Simulation summary

Compound  Symmetry  Theory  Result
PaPuBr6  C2/m  r2SCAN+rVV10  mean Bader charge on protactinium atoms 2.23 e; mean Bader charge on plutonium atoms 1.72 e; mean Bader charge on bromine atoms -0.66 e
K₆Co₃Cl₁₄  P1, triclinic  r2SCAN+U+rVV10  mean Bader charge on potassium atoms 0.86 e; mean Bader charge on cobalt atoms 1.36 e; mean Bader charge on chlorine atoms -0.66 e
K₄CaCe₃S₈  R3̄m, rhombohedral  r2SCAN+rVV10  mean Bader charge on potassium atoms 0.81 e; mean Bader charge on calcium atoms 1.52 e; mean Bader charge on cerium atoms 1.94 e; mean Bader charge on sulfur atoms -1.32 e
Ce₃NiPt₂Pb₂Sn  Amm2, orthorhombic  r²SCAN  mean Bader charge on cerium atoms 1.48 e; mean Bader charge on nickel atoms -0.53 e; mean Bader charge on platinum atoms -1.53 e; mean Bader charge on lead atoms -0.36 e; mean Bader charge on tin atoms -0.14 e
Li2IrO3  P-1  r²SCAN  mean Bader charge on lithium atoms 0.90 e; mean Bader charge on iridium atoms 1.64 e; mean Bader charge on oxygen atoms -1.15 e
ZrTi₄  I4/m, tetragonal  r²SCAN  mean Bader charge on zirconium atoms -0.32 e; mean Bader charge on titanium atoms 0.13 e
LaCu₂F₈  C2, monoclinic  r²SCAN  mean Bader charge on lanthanum atoms 2.42 e; mean Bader charge on copper atoms 1.62 e; mean Bader charge on fluorine atoms -0.71 e
Sr₄ZnSn  P1̄, triclinic  r²SCAN  mean Bader charge on strontium atoms 1.12 e; mean Bader charge on zinc atoms -1.83 e; mean Bader charge on tin atoms -2.64 e
Cs2TaI6  Fm-3m  r2SCAN+rVV10  mean Bader charge on cesium atoms 0.83 e; mean Bader charge on tantalum atoms 1.74 e; mean Bader charge on iodine atoms -0.57 e
Ba₃As  R3̄m, rhombohedral  r2SCAN+rVV10  mean Bader charge on barium atoms 0.63 e; mean Bader charge on arsenic atoms -1.87 e
Na₅Ce₃S₈  R3̄m, rhombohedral  r²SCAN  mean Bader charge on sodium atoms 0.87 e; mean Bader charge on cerium atoms 1.96 e; mean Bader charge on sulfur atoms -1.28 e
Ba₂LaIr  R3m, rhombohedral  r²SCAN  mean Bader charge on barium atoms 0.49 e; mean Bader charge on lanthanum atoms 0.96 e; mean Bader charge on iridium atoms -1.94 e
C₁₂H₉Cl₅FeN₃P₃  P2₁/m, monoclinic  r2SCAN+rVV10  mean Bader charge on hydrogen atoms 0.07 e
Cs2RbRuCl6  Fm-3m  r2SCAN+rVV10  mean Bader charge on cesium atoms 0.89 e; mean Bader charge on rubidium atoms 0.85 e; mean Bader charge on ruthenium atoms 1.24 e; mean Bader charge on chlorine atoms -0.64 e
Pa₂ZrSe₆  C2/m, monoclinic  r2SCAN+rVV10  mean Bader charge on protactinium atoms 2.10 e; mean Bader charge on zirconium atoms 2.04 e; mean Bader charge on selenium atoms -1.04 e
C9H19O4PSi  P21  r2SCAN+rVV10  mean Bader charge on carbon atoms -0.24 e